Computed values

NaGaO2 [#166] was studied in r²SCAN, where its lattice parameter a equals 2.977 angstrom, its c equals 15.95 angstrom, its density ρ equals 5.075 g/cm^3, its avg. NN distance r_NN equals 2.100 angstrom, its shortest Na–X distance (X in the first shell) equals 2.351 angstrom and its distance from sodium to the furthest atom in its first coordination sphere equals 2.351 angstrom. In experiments on NaGaO2 (β-NaFeO2 type, Pna21), the density is 3.91 g/cm³. Na2GeBr2Cl2 [#65] (+2% uniaxial strain along [010]) was studied in r²SCAN, where its lattice parameter a equals 7.884 angstrom, its unit cell dimension b equals 12.13 angstrom, its c equals 3.973 angstrom, its density ρ equals 3.053 g/cm^3, its avg. NN distance r_NN equals 2.770 angstrom and its shortest Br–X distance (X in the first shell) equals 2.813 angstrom. NaLa2TaO6 [#14] was studied in r²SCAN, where its lattice parameter a equals 5.692 angstrom, its unit cell dimension b equals 5.974 angstrom, its c equals 9.884 angstrom, its density ρ equals 6.912 g/cm^3, its avg. NN distance r_NN equals 2.101 angstrom and its lattice parameter β (conventional cell) equals 124.3 degrees. Within r²SCAN, RuAl [#166] is found to have a lattice parameter a of 4.219 angstrom, a c of 5.162 angstrom, a density ρ of 8.015 g/cm^3, an avg. NN distance r_NN of 2.581 angstrom and an average distance between Al and its 8 nearest neighbours of 2.583 angstrom. Experiment gives RuAl (CsCl type (B2), Pm-3m) a density of 7.87 g/cm³ (theoretical density). ordered In0.5Al0.5P [#156] (+3% biaxial strain in the (0001) plane) was studied in r²SCAN, where its lattice parameter a equals 4.128 angstrom, its c equals 6.520 angstrom, its density ρ equals 3.517 g/cm^3, its avg. NN distance r_NN equals 2.442 angstrom, its shortest P–X distance (X in the first shell) equals 2.371 angstrom and its distance from phosphorus to the furthest atom in its first coordination sphere equals 2.570 angstrom. Within r²SCAN, Ti2TaCu6 [#191] is found to have a lattice parameter a of 7.316 angstrom, a c of 2.556 angstrom, a density ρ of 9.221 g/cm^3 and an avg. NN distance r_NN of 2.463 angstrom. Within r²SCAN+D3(BJ), HfTi2S6 [#162] is found to have a lattice parameter a of 6.035 angstrom, a c of 5.760 angstrom, a density ρ of 4.265 g/cm^3, an avg. NN distance r_NN of 2.441 angstrom, a shortest S–X distance (X in the first shell) of 2.432 angstrom and a distance from sulfur to the furthest atom in its first coordination sphere of 2.515 angstrom. Ga5AlP4Sb2 [#25] (+1.5% biaxial strain in the (001) plane) was studied in HSE06, where its lattice parameter a equals 4.078 angstrom, its unit cell dimension b equals 12.25 angstrom, its c equals 5.614 angstrom, its density ρ equals 4.398 g/cm^3, its avg. NN distance r_NN equals 2.436 angstrom and its shortest Ga–X distance (X in the first shell) equals 2.374 angstrom.